- tetragonal tungsten rhodium boride (W2RhB2) (P4/mbm): DFT-r2SCAN permittivity at 633 nm (ε1) 11, permittivity at 633 nm (ε2) 23